DFT results

Crystal  Functional  Spacing [Å]
Ag(111) on HfSiO4(101) (zircon structure)  r2SCAN+rVV10  2.45